Within r2SCAN, HgZnSe2 (I-42d) is found to have a density of 6.81 g/cc, an energy relative to the most stable decomposition products of 9 meV atom⁻¹ and an atomization energy per atom of 2.29 eV/atom.
Ca4P2Se (I-42d) was studied in r2SCAN, where its density equals 2.96 g/cc, its energy relative to the most stable decomposition products equals -10 meV atom⁻¹ and its atomization energy per atom equals 4.15 eV/atom.